First-principles data

Within r2SCAN+D3(BJ)-ATM, the point defect Cl_F (next to 1 Al) in weberite (Na₂MgAlF₇) (1 out of 28) (remark: doubtful: it includes the strain energy of another functional's geometry) is found to have a substitution energy E_sub of 2.56 eV.
Within HSE06, the point defect Au_Sb in gray antimony (Sb) (Au doping level: 3.12%) is found to have a DOS within ~0.4 eV of EF of 0.233 states/eV per atom.
the (110) Y₅Cu₄Al surface (P4/mmm, tetragonal) (thickness t = 7.3 Å) was studied in PET-OMat-S (machine-learned potential), where its surface energy γ equals 0.97 J m⁻².
Co4In4Sn2BiSb (Pm) was studied in PBEsol, where its longitudinal sound velocity vl (polycrystalline) equals 4.062 km/s, its polycrystalline transverse sound velocity equals 2.033 km/s and its elastic-constant Debye temperature TD equals 252.4 K.